{"compound": "cobalt disilicide (CoSi₂)", "system": "(3 3 1) surface plane, CaF₂ structure, non-reconstructed, cut off-axis from (111), complete Si–Co–Si sandwich atop each terrace, step-edge termination with the next-to-lowest PBEsol energy midway between the Si-rich and Co-rich limits, fewest neighbors on Si (4), 1 more Si per edge repeat than bulk and terraces account for", "method": "DFT (PBEsol)", "remark": "not checked against measurements", "work function φ [eV]": 5.24}
{"compound": "α-SiO₂(0001) (quartz) with 9.7 geminal Si–OH groups per nm²", "system": "surface O atom (bonded to Si, and to O of the adsorbate; 1.8 Å below the adsorbate-free surface's top heavy atom) beside adsorbed atomic O, coverage = 0.70/nm2", "method": "HSE06 ΔSCF on r2SCAN+rVV10 geometries", "remark": "its lab check passed, but had no case like this; at best metastable, as a reacted form is lower; a bond of the surface opens; less sure, as electrons probably drifted into a level that the hole pulls down", "O 1s binding energy (referenced to the vacuum level of the adsorbate-free surface, calibrated to one measured line) [eV]": 539.15, "ΔBE(O 1s) vs. the substrate peak [eV]": 1.17}
{"compound": "interstitial F at the (101) twin boundary in MnP-type NiSi", "system": "0.99 solute atoms per nm²", "method": "LAK + Landauer transport", "remark": "the same calculation in r2SCAN missed its lab check on pure metals' clean boundaries; a lower structure may exist; may not be converged", "added area-specific resistance vs. the undoped boundary [fΩ m²]": 0.24, "specific resistance [fΩ m²]": 1.99, "mean electron reflection probability [%]": 55.2, "Landauer conductance per unit area [×10¹⁵ S/m²]": 0.2769}
{"compound": "one absorbed water molecule (undissociated or split into a hydroxyl pair) in an amorphous oxide with cation ratio In:Ga:Zn = 1:4:1", "system": "at a site beside a void where it rests at charge 0 as two hydroxyls, with O bonded to Ga at 1.90 Å, Zn at 2.08 Å, In at 2.38 Å, and O bonded to Zn at 1.96 Å, Zn at 2.11 Å, In at 2.28 Å, Fermi level at the conduction band minimum, against water vapour", "method": "HISS", "remark": "a learned potential made the glass; not checked against measurements, and a related check on crystals missed; without dispersion; one site in one model; includes a lasting rearrangement of the glass", "charged-state formation energy (q = 0) [eV]": -0.60}
{"compound": "transition state for the gas-phase ligand-exchange reaction MoOF₄ + SiH₂Cl₂ → MoOClF₃ + SiH₂ClF", "system": "S = 0 pathway", "method": "ωB97X-D3(BJ)", "length of the breaking Mo–F bond [Å]": 2.21, "order of the breaking molybdenum-fluorine bond from Mayer analysis": 0.27, "length of the breaking Si–Cl bond [Å]": 2.40, "order of the breaking silicon-chlorine bond from Mayer analysis": 0.53, "incipient Mo–Cl bond distance [Å]": 2.42, "Mayer bond index for the forming Mo-Cl bond": 0.75}
{"compound": "cassiterite (tin(IV) oxide)", "system": "Ta(Sn) defect, charge state +1, free-carrier scattering neglected, defect concentration 1 × 10²⁰ cm⁻³, directionally averaged", "method": "PBEsol (partly with r2SCAN force constants) + T-matrix and Boltzmann transport", "remark": "the same calculation in r2SCAN missed its lab check on dopants that give free carriers", "phonon thermal conductivity at 300 K with the defect's mass mismatch but unchanged force constants [W/(m·K)]": 34.9}
{"compound": "monoclinic indium gallium zinc oxide (InGaZnO₄)", "space_group": "P2/m", "system": "Sn(Ga)–N(O) center, cation-ordered structure, lowest-energy configuration for each charge state", "method": "DD-r2SCAN", "remark": "not checked against measurements", "lowest eigenvalue of the elastic dipole tensor in charge state 0 (positive for lattice expansion) [eV]": 9.0, "P2 (q = 0), elastic dipole tensor eigenvalue with P1 ≤ P2 ≤ P3 (positive for expansion) [eV]": 10.1, "maximum eigenvalue of the elastic dipole tensor Pij for q = 0 (positive = expansive) [eV]": 12.2}
{"compound": "NH₃-promoted aqueous hydrolysis of the Si-Si bond of SiH₂(SiH₃)-SiH₃ (Si cluster model)", "system": "3 additional explicit water molecules, 1 M etchant, associative mechanism", "method": "PBE0-D3(BJ)/SMD//B3LYP-D4", "remark": "this method missed its lab check", "overall free-energy barrier ΔG‡ (25 °C, largest climb from the reactants or any earlier minimum) [kJ mol⁻¹]": 81.7, "base-10 logarithm of the per-bond Eyring rate in s⁻¹ at 25 °C and an etchant concentration of 1 mol L⁻¹": -1.5}